Calculations on the Mo 3d5/2 core level of Chevrel-phase Mo3Te4 with HSE yield a core-level binding energy referenced to the Fermi level of 226.22 eV.
Calculations on the Mg 2p core level of Y3MgO in Pm-3m (reference: magnesium, in space group 194) with r²SCAN yield a core-level binding energy referenced to the Fermi level of 48.31 eV, a core-electron binding energy shift (ΔCEBE) of -1.19 eV, a core-level shift excluding final-state screening of -1.49 eV and a final-state relaxation component of ΔBE of 0.29 eV.
Calculations on the P 2p3/2 core level of NbP (niobium phosphide) in I41md with HSE (remark: The crystal has few states at the Fermi level, so the lifted electron may raise that level in the supercell, and the energy with it. In r2SCAN such crystals' lines lay up to 0.8 eV above those with the electron taken out) yield a core-level binding energy referenced to the Fermi level of 128.54 eV.
Calculations on the Sc 2p core level of rock-salt ScAs in Fm-3m (reference: scandium, in space group 194) with r²SCAN yield a core-level binding energy referenced to the Fermi level of 399.40 eV, a core-electron binding energy shift (ΔCEBE) of 1.10 eV, a core-level shift excluding final-state screening of 0.42 eV and a final-state relaxation component of ΔBE of 0.69 eV.
Calculations on the Ni 2p core level of La3Ni in Pnma (reference: NiAl, in space group 221) with r²SCAN yield a core-level binding energy referenced to the Fermi level of 852.61 eV, a core-electron binding energy shift (ΔCEBE) of -0.19 eV, a core-level shift excluding final-state screening of -0.09 eV and a final-state relaxation component of ΔBE of -0.10 eV.
Calculations on the Te 3d core level of ZrSnTe in P4/nmm (reference: NiTe2, in space group 164) with r²SCAN yield a core-level binding energy referenced to the Fermi level of 573.04 eV, a core-electron binding energy shift (ΔCEBE) of 0.42 eV, a core-level shift excluding final-state screening of -0.11 eV and a final-state relaxation component of ΔBE of 0.54 eV.
With r²SCAN, we obtain for the V 2p core level of V5Si3 in P63/mcm (reference: vanadium, in space group 229) a core-level binding energy referenced to the Fermi level of 512.31 eV, a core-electron binding energy shift (ΔCEBE) of 0.21 eV, a core-level shift excluding final-state screening of 0.46 eV and a final-state relaxation component of ΔBE of -0.25 eV.
Calculations on the Si 2p3/2 core level of YIrSi in Pnma with HSE yield a core-level binding energy referenced to the Fermi level of 99.03 eV.
With r²SCAN, we obtain for the Li 1s core level of Na6LiCd in C2/m (reference: lithium, in space group 229) a core-level binding energy referenced to the Fermi level of 55.48 eV, a core-electron binding energy shift (ΔCEBE) of 0.78 eV, a core-level shift excluding final-state screening of 0.78 eV and a final-state relaxation component of ΔBE of -0.01 eV.
With r²SCAN, we obtain for the Ni 2p core level of Ca3Ni2Ga2 in Pbcm (reference: NiAl, in space group 221) a core-level binding energy referenced to the Fermi level of 852.12 eV, a core-electron binding energy shift (ΔCEBE) of -0.68 eV, a core-level shift excluding final-state screening of -0.57 eV and a final-state relaxation component of ΔBE of -0.10 eV.
Calculations on the O 1s core level of tetragonal SrCuO2 (reference: IrO2, in space group 136) with r²SCAN yield a core-level binding energy referenced to the Fermi level of 528.15 eV, a core-electron binding energy shift (ΔCEBE) of -1.85 eV, a core-level shift excluding final-state screening of -2.42 eV and a final-state relaxation component of ΔBE of 0.58 eV.
With r²SCAN, we obtain for the Cu 2p core level of Cu6Sn5 in C2/c (reference: copper, in space group 225) a core-level binding energy referenced to the Fermi level of 933.45 eV, a core-electron binding energy shift (ΔCEBE) of 0.75 eV, a core-level shift excluding final-state screening of 0.66 eV and a final-state relaxation component of ΔBE of 0.09 eV.